Computed values

[PET-OMat-S (machine-learned potential)] TiAl2NbCo8 (P3m1): enthalpy of formation = -0.28 eV/atom